Crystal, Symmetry, Theory, Magnetic moment [μB/atom]
Ba2OsC2, I4/mmm, r2SCAN, 0.00
AlB8, Pm, r2SCAN, 0.00